First-principles data

Calculations on amorphous gallium zinc oxide (5:1 Ga:Zn) with one O replaced by F (at the oxygen site bound to gallium at 1.90 and 1.92 Å and to zinc at 2.01 and 2.12 Å prior to defect formation) with HSE06 hybrid DFT (remark: a learned potential made the glass; not checked against measurements; one site in one model; one of its charges may have a lower form; includes a lasting rearrangement of the glass) yield a transition level ε(+/-) measured down from the CBM of -0.40 eV.
With HSE06 hybrid DFT, we obtain for interstitial O in a-InGaZnO₄ cooled at a rate of 3 K ps⁻¹ (at a site where it rests at charge 0 as a peroxide ion, with O bonded to Ga at 2.01 Å, In at 2.19 Å, In at 2.30 Å, and O bonded to Zn at 1.96 Å, In at 2.42 Å) (remark: a learned potential made the glass; not checked against measurements, and a related check on crystals missed; the RPA puts such levels lower in energy; one site in one model) a transition level ε(0/2-) measured down from the CBM of 0.89 eV.
With DD-PBE0, we obtain for H interstitial in amorphous In-Mg-O (In:Mg = 5:1) (avg. over sites) (remark: a learned potential made the glass; not checked against measurements; some of its traps are shallow in r2SCAN, and may ionise in a larger cell) a transition level ε(+/-) measured down from the CBM of -0.73 eV and an Ec − E(+1/-1), both charge states taken after any downhill hop of -0.73 eV.
With r2SCAN meta-GGA, we obtain for amorphous gallium zinc oxide (1:2 Ga:Zn) with one O replaced by F (O site, d(Ga–O) = 1.86, 1.88 Å and d(Zn–O) = 1.96 Å in the defect-free cell) (remark: a learned potential made the glass; not checked against measurements; one site in one model; one of its charges may have a lower form) a transition level ε(+/-) measured down from the CBM of -0.69 eV.